First-principles data

| Compound | Symmetry | Functional | Remark | K/G | Longitudinal wave velocity [km/s] | Transverse sound velocity [km/s] | Mean sound speed [km/s] | Debye temp. [K] | Minimum lattice thermal conductivity κ_min [W/m-K] |
|---|---|---|---|---|---|---|---|---|---|
| PtCu2Zn4 | I4/mmm | r2SCAN meta-GGA | metallic, and in good metals electrons carry most of the heat | 2.56 | 4.57 | 2.31 | 2.59 | 317 | 0.86 |
| AgV2(P2O7)2 | P-1 | r2SCAN+U | - | 1.96 | 6.11 | 3.37 | 3.75 | 485 | 1.3 |
| ScGaTeO6 | P-31c | r2SCAN meta-GGA | - | 1.89 | 7.37 | 4.11 | 4.57 | 609 | 1.7 |
| Zr6C2NS3 | C2/m | r2SCAN meta-GGA | metallic, and in good metals electrons carry most of the heat | 1.78 | 6.89 | 3.90 | 4.34 | 519 | 1.3 |
| Sc2Ni4ZnGe3 | P-4m2 | r2SCAN meta-GGA | metallic, and in good metals electrons carry most of the heat | 3.24 | 5.34 | 2.50 | 2.81 | 342 | 0.96 |
| CrRh3 | Pm-3m | r2SCAN meta-GGA | metallic, and in good metals electrons carry most of the heat | 1.70 | 6.25 | 3.59 | 3.99 | 498 | 1.3 |
| ZnPd2PtO6 | Cmmm | r2SCAN meta-GGA | - | 3.33 | 5.77 | 2.67 | 3.01 | 402 | 1.2 |
| Y4IrGa12 | Im-3m | r2SCAN meta-GGA | metallic, and in good metals electrons carry most of the heat | 1.51 | 4.83 | 2.87 | 3.17 | 358 | 0.84 |
| La5Sn3O | I4/mcm | r2SCAN meta-GGA | metallic, and in good metals electrons carry most of the heat | 1.59 | 3.76 | 2.20 | 2.44 | 232 | 0.46 |
| AgZn2Al2 | R-3m | r2SCAN meta-GGA | metallic, and in good metals electrons carry most of the heat | 2.47 | 4.89 | 2.51 | 2.81 | 335 | 0.88 |
| Ba4SrHf5O15 | R-3m | r2SCAN meta-GGA | - | 1.59 | 6.24 | 3.65 | 4.05 | 495 | 1.3 |
| TaNb8 | I4/mmm | r2SCAN meta-GGA | metallic, and in good metals electrons carry most of the heat | 5.76 | 4.81 | 1.81 | 2.05 | 233 | 0.68 |